Simulation summary

crystal	space group	system	theory	remark	result
missing oxygen atom in amorphous In-Ga-Zn oxide with In, Ga and Zn in the atomic ratio 2:1:3	-	simulation cell of 162 atoms, sample ID 6	r²SCAN + transition-state theory	a learned potential made the glass; not checked against measurements	diffusion activation energy of the defect (charge state +2, 100–400 °C) 1.10 eV; log10 of the diffusion prefactor in cm²/s (charge +2, 100 to 400 °C) -1.7
Al-site Si at the [1-10] symmetric tilt Σ3 (111) grain boundary in CsCl-type NiAl	-	one solute per 0.57 nm² of GB, occupying the Al site that is most compressed	DFT (r2SCAN)	not checked against measurements	solute segregation energy, referenced to a substitutional site in bulk NiAl (negative values favour segregation) -0.17 eV
(2×1) reconstruction of clean Si(001)	-	band of the bend of SiH bonded to three Si (the higher in wavenumber of 2 such; one mode per cell) at the reacting site after the step BH3(g) → BH2* + H* (at the two atoms of one dimer (bare Si and bare Si)), lateral cell size 2.4 nm²	r²SCAN+rVV10	the product may have lower forms	wave number (harmonic) 620 cm-1; ν̃_harm with H replaced by ²H 457 cm-1
hydroxylated monoclinic HfO2(-111), with 2.3 terminal OH and 2.3 bridging OH per nm²	-	C atom (bonded to 2 H and 2 C; one of 2 alike) of intact adsorbed BuOH, coverage 0.76 per nm²	PBEsol ΔSCF on r²SCAN+rVV10 geometries	not checked against measurements	core-level C 1s binding-energy shift (relative to C bonded to 2 H and 2 C in gaseous BuOH, 1.51 and 1.52 Å from its heavy neighbours) -0.08 eV
reaction Ti(CH3CH(CH3)O)3* → Ti(CH3CH(CH3)O)2* + CH3CH(CH3)O* on Si-terminated C54-TiSi2(111)	-	-	r²SCAN+rVV10//rev-vdW-DF2	the same calculation in rev-vdW-DF2 missed its lab check; no saddle was found on the path	barrier along the proposed path, relative to the adsorbed reactant 0.95 eV
cyclo[CH(SiI3)CHCHCHCH] adsorbed on the Si-terminated (011) surface of MnP-type RhSi (b < a < c)	-	-	optB88-vdW//rev-vdW-DF2	the same calculation in rev-vdW-DF2 missed its lab check	adsorption energy, with more negative values meaning stronger binding -1.96 eV; formation energy w.r.t. HI(g) + SiH4(g) + CH4(g) + H2(g) 1.75 eV
BH2OH adsorbed on Mo(321)	-	-	RPBE//rev-vdW-DF2	the same calculation in rev-vdW-DF2 missed its lab check	adsorption energy, with more negative values meaning stronger binding -1.27 eV; formation energy w.r.t. BH3(g) + H2O(g) + H2(g) -2.58 eV
InP	F-43m	arsenic on an indium site at a coherent twin boundary (CTB) on (111), rotation twin, charge state 0, relative to the same site in the bulk	r²SCAN (VASP)	not checked against measurements	relative energy of the site in a hexagonally stacked layer 1.3 Å from the fault centre towards the anion-terminated face -0.017 eV; E_site at d = 2.1 Å from the fault center (cation-face side, cubic layer) -0.054 eV; E_site (cubic stacking, 4.7 Å from the fault midplane toward the anion face) -0.001 eV; E_site at d = 5.6 Å from the fault center (cation-face side, cubic layer) 0.000 eV
V_O defect in amorphous In-Zn oxide, In/Zn = 1/5	-	simulation cell of 150 atoms, sample ID 4	DFT (r2SCAN)	a learned potential made the glass; not checked against measurements	mean relative energy of all O-site configurations, each locally relaxed only, vs. the lowest-energy structure found, charge +2 1.51 eV; standard deviation of the energy over all O sites at charge +2, each only locally relaxed 0.60 eV
amorphous porous organosilicate (SiCOH) with a 2:3 molar ratio of methyl groups to silicon (Si27C18O45H54 structural model)	-	one CH4 molecule, at one cell's lowest site, centred 2.9 Å from the nearest atom of the undisturbed glass, closest contacts H to H 2.53 Å and H to H 2.57 Å, at rest	r²SCAN+rVV10	the glass is a bond-switching model	ω_harm of the guest (7th highest mode, fixed host) 1320 cm-1; ω_harm of the guest (8th highest mode, fixed host) 1320 cm-1; ω_harm of the guest (9th highest mode, fixed host) 1310 cm-1; ω_harm of the guest (10th highest mode, fixed host) 160 cm-1; ω_harm of the guest (11th highest mode, fixed host) 140 cm-1; ω_harm of the guest (12th highest mode, fixed host) 130 cm-1
elementary step CH2COH* + * → CHCOH* + H* on Rh(111)	-	-	rev-vdW-DF2	not checked against measurements	energy change of the surface reaction, each species adsorbed on its own -0.39 eV
O-precovered Ru(0001) (0.25 ML, hcp sites, 2×2)	-	C atom (bonded to H, O and C, and to Ru of the surface) of intact adsorbed butanal, surface coverage 0.99 nm⁻²	r²SCAN ΔSCF on r²SCAN+rVV10 geometries	its lab check passed, but had no case like this	Fermi-referenced C 1s XPS binding energy calibrated to a single measured peak 284.49 eV
gaseous MnH(CO)2	-	name: dicarbonylhydridomanganese	r²SCAN-D4//ωB97X-D3(BJ)	a ground state's spin is unsure	quintet-to-triplet electronic energy change -0.08 eV
Ga2O3 in the amorphous phase	-	Ga atom (neighbours O at 1.88, 1.92 and 1.93 Å; nearest metal Ga at 3.06 Å; 1.87 Å from the defect) with the most spin in its sphere at an O vacancy (charge +1; the missing O was bonded to 3 Ga; nearest metals Ga at 1.9 Å, Ga at 2.4 Å, Ga at 3.0 Å, Ga at 3.2 Å and Ga at 3.7 Å)	DFT (r2SCAN)	a learned potential made the glass; this form is never the stable one in HSE06	l = 0 component of the spin population in the atom's PAW augmentation sphere 0.198 electrons; np↑ − np↓ within the atomic PAW sphere 0.131 electrons; spin-up minus spin-down d occupation in the atom's PAW sphere -0.001 electrons
β-phase Si3N4(0001) (areal densities: OH 6.0 nm⁻², NH 6.0 nm⁻²)	-	ordered monolayer of the silanetriol C12H12O3Si (O-H* + R-Si(OH)3 → O-Si(OH)2R* + H2O, R = biphenyl-4-yl), 4 × 10¹⁴ molecules/cm², 2 per cell	optB88-vdW on rev-vdW-DF2 geometries	this kind of calculation missed its lab check; such changes were mostly too negative; the silanes aren't cross-linked	coating-induced vacuum level shift without band bending -2.33 eV
perovskite SrZrO3	-	(111) film at 0% biaxial strain, space group Pnma, pseudocubic axes a ≤ b ≤ c	DFT (LDA)	the same calculation in r2SCAN+rVV10 missed its lab check; r2SCAN+rVV10 missed a lab check of how strain shifts anatase's soft mode	soft phonon frequency for polarization along a 114 cm-1; b-axis soft-mode frequency 152 cm-1; soft-mode frequency along the c axis 152 cm-1; proportion of the ionic dielectric response along a arising from the soft phonon 0.29; Δε_soft/ε_ion along b 0.14; relative weight of the soft mode in the phonon part of the permittivity (E ∥ c) 0.14
initially bare Si0.5Ge0.5(100), with buckled dimers (p(2×2)), after adsorbing 6.5 F per nm²	-	removal of one surface atom as SiF4(g), lateral cell area of 1.23 nm²	r²SCAN+rVV10	not checked against measurements; a rebuilt layer, which a real surface needn't reach; an upper bound; one random arrangement of the alloy	energy cost of removal at the easiest site found, with any ligands abstracted from the surface 1.52 eV
non-resonant production of the Os⁺/H⁻ ion pair by electron impact on gaseous OsH	-	-	CCSD(T)//ωB97X-D3(BJ)	not checked against measurements	thermochemical threshold at 0 K 10.11 eV
gaseous Ru(NH2)2	-	name: diamidoruthenium	ωB97X-D3(BJ)	a ground state's spin is unsure	zero-point energy 1.396 eV; lowest harmonic wavenumber ν̃_min 148 cm-1; highest vibrational frequency in the harmonic approximation 3610 cm-1
CH3C adsorbed on Al/Co-terminated CoAl(110)	-	-	r²SCAN+rVV10//rev-vdW-DF2	the same calculation in rev-vdW-DF2 missed its lab check; the slab's lower magnetic state isn't used	formation energy with CH4(g) and H2(g) as reference states 1.27 eV
m-ZrO2	-	As(O) center, charge +2, spin 1/2, on the O site with 3 Zr at a mean 2.09 Å, about C1 symmetry, nucleus: O with 3 Zr at 2.04 to 2.15 Å, 2.67 Å from the atom with the most spin	hybrid DFT (HSE06)	this charge is never the stable one	Np↑ − Np↓ in the atom's PAW sphere 0.031 electrons
gas-phase dissociative electron attachment e⁻ + AuMe(CNMe) → Au(CNMe)⁻ (as loosely held pieces) + CH3	-	CNMe: methyl isocyanide	B2GP-PLYP-D3(BJ)//ωB97X-D3(BJ)	not checked against measurements	thermochemical threshold at 0 K 1.78 eV
amorphous InGaZnO4 of low density (5.53 g/cm³)	-	O vacancy (charge +1; the missing O was bonded to 2 In, 1 Ga and 1 Zn; nearest metals Ga at 1.7 Å, Zn at 2.0 Å, In at 2.5 Å, In at 2.9 Å and Ga at 3.2 Å)	DFT (r2SCAN)	not checked against measurements; a learned potential made the glass; this form is never the stable one in HSE06	square root of the second central moment of the full EPR spectrum due to In, Ga and H hyperfine interactions 57.1 mT; standard deviation of the complete electron paramagnetic resonance line shape from hyperfine coupling to all indium, gallium and hydrogen nuclei but the single largest contributor 14.3 mT; PR_spin (fraction of cell, ≈170 atoms) 0.052
amorphous oxide with a metal composition of In:Ga:Zn = 4:1:1	-	In atom (bonded to 5 O; to 6 O without the defect; 2.43 Å from the defect) at an O vacancy holding one H (charge +1; as H on metal; the missing O was bonded to 2 In and 2 Ga; nearest metals Ga at 1.8 Å, Ga at 2.0 Å, In at 2.3 Å, In at 2.4 Å and Ga at 3.4 Å)	LAK on r²SCAN geometries	such values missed their lab check, which had only other elements; a learned potential made the glass	¹¹⁵In nuclear quadrupole coupling constant (C_Q) 229 MHz